Formula; Case; Functional; Remark; Result
O vacancy with 2 N in place of 2 O beside it near the interface of amorphous SiO2 on β-Ga2O3(-201); 1.0 Å into β-Ga₂O₃ from interface 1; TASK; "one site in one model; the defect moves or rebonds away from this site; includes a wider rearrangement of the stack; the same calculation in HSE06 missed its lab check"; "(+1/0) charge-state transition level above the valence-band edge of β-Ga₂O₃ 1.50 eV; (0/-2) charge-state transition level above the valence-band edge of β-Ga₂O₃ 4.22 eV"
interstitial H near the Si(001)/HfSiO₄ interface; 4.1 Å into the amorphous HfSiO4 from interface 2, the lower (001) face of Si against HfSiO4, bonded to 1 O at charge +1, bonded to 1 Hf + 1 Si at charge -1; HISS; "one site in one model; shallow levels aren't counted; includes a wider rearrangement of the stack"; "equilibrium charge state at E_F = E_VBM of Si 1 e; most stable charge state for a Fermi level at the Si conduction-band edge -1 e"